{"compound": "barium gold nitride Ba2AuN", "space_group": "R3m, no. 160", "system": "(11-20) surface, slab thickness = 4.0 Å", "method": "BEEF-vdW", "electron affinity (EA) [eV]": 2.19}
{"compound": "Ga3In3STe5", "space_group": "Cm, no. 8", "system": "freestanding sheet, 2L", "method": "r²SCAN+D4", "remark": "doubtful", "electron affinity (EA) [eV]": 3.95}
{"compound": "Li3LaAs2", "system": "(10-10) film, about 11 Å thick", "method": "MS-PBEl", "electron affinity (EA) [eV]": 3.33}
{"compound": "CdTl2GeS4 (100)", "space_group": "I-42m, no. 121", "system": "slab thickness = 3.8 Å", "method": "MGGAC", "electron affinity (EA) [eV]": 4.70}
{"compound": "Ag2SiSeTe2 (010)", "space_group": "Cmc21, no. 36", "system": "slab thickness = 7.4 Å", "method": "GGA-PBEsol", "electron affinity (EA) [eV]": 4.14}
{"compound": "BaSbO2Cl (100)", "space_group": "Cmcm, no. 63", "system": "slab thickness = 8.7 Å", "method": "HSE", "electron affinity (EA) [eV]": 3.59}
{"compound": "YScN2", "space_group": "C2/m", "system": "(010) surface, 14.9 Å film", "method": "GGA-PBEsol", "electron affinity (EA) [eV]": 2.96}
{"compound": "CdHgO2", "space_group": "R-3m", "system": "(11-20) surface, 7.0 Å film", "method": "TPSS", "electron affinity (EA) [eV]": 4.29}
{"compound": "cesium chromium fluoride Cs2CrF6", "system": "(110)-oriented film, ~13 Å thick, outermost F replaced by H", "method": "r²SCAN", "remark": "doubtful: the smearing may have much effect on the result", "electron affinity (EA) [eV]": 5.59}
{"compound": "GaTeSiAs", "space_group": "P3m1, no. 156", "system": "freestanding sheet, 3L", "method": "HSE06+D3", "remark": "doubtful", "electron affinity (EA) [eV]": 4.65}
{"compound": "thallium mercury chloride TlHgCl3", "space_group": "Pnma, no. 62", "system": "(001) surface, slab thickness = 13.9 Å", "method": "GGA-PBEsol", "electron affinity (EA) [eV]": 3.61}
{"compound": "potassium lithium zinc telluride KLiZnTe2", "space_group": "C2/m, no. 12", "system": "(100) surface, slab thickness = 12.0 Å", "method": "HSE12", "electron affinity (EA) [eV]": 2.17}
{"compound": "SnPb4Se4Te (010)", "space_group": "Cm, no. 8", "system": "slab thickness = 8.7 Å", "method": "BEEF-vdW", "electron affinity (EA) [eV]": 3.79}
{"compound": "Mo3S2SeTe3", "space_group": "Cm, no. 8", "system": "freestanding sheet, 2L", "method": "r²SCAN+rVV10+SOC", "remark": "doubtful", "electron affinity (EA) [eV]": 4.75}
{"compound": "Sc2Sb2Se3Te3", "space_group": "Cm, no. 8", "system": "freestanding sheet, 2L", "method": "rVV10", "remark": "doubtful", "electron affinity (EA) [eV]": 4.22}
{"compound": "Si2Se", "system": "S dopant on a Se site (S_{Se}) in a sheet, 1 of 16 replaced", "method": "r²SCAN", "electron affinity (EA) [eV]": 4.65}
{"compound": "Sb2SeTe2", "space_group": "P-1, no. 2", "system": "freestanding sheet, 2L", "method": "DFT-LDA", "electron affinity (EA) [eV]": 4.76}
{"compound": "sodium magnesium tin selenide Na2MgSnSe4", "space_group": "I-4, no. 82", "system": "(100) surface, slab thickness = 6.9 Å", "method": "DFT-LDA", "electron affinity (EA) [eV]": 4.16}
{"compound": "gallium arsenide GaAs", "space_group": "P42/mnm, no. 136", "system": "(100) surface, slab thickness = 10.4 Å", "method": "GGA-PBEsol", "electron affinity (EA) [eV]": 4.16, "experiment": "GaAs (F-43m): electron affinity 4 eV (single crystal, (100) face, photoemission yield spectroscopy)"}
{"compound": "magnesium cadmium zinc sulfide MgCd3Zn2S6", "space_group": "P31m, no. 157", "system": "(10-10) surface, slab thickness = 17.9 Å", "method": "r²SCAN", "electron affinity (EA) [eV]": 3.93}
{"compound": "MoWSSe3", "system": "freestanding sheet", "method": "HSE", "remark": "doubtful", "electron affinity (EA) [eV]": 3.83}
{"compound": "Ag2SiTe3 (010)", "space_group": "Cc, no. 9", "system": "slab thickness = 6.6 Å", "method": "HISS+SOC", "electron affinity (EA) [eV]": 5.17}
{"compound": "ordered GaP0.8Sb0.2 (010)", "space_group": "Cm, no. 8", "system": "slab thickness = 5.9 Å", "method": "HSE12", "electron affinity (EA) [eV]": 4.59}
{"compound": "indium bromide InBr2", "space_group": "Pnna, no. 52", "system": "(001) surface, slab thickness = 5.2 Å", "method": "r²SCAN+SOC", "electron affinity (EA) [eV]": 3.42}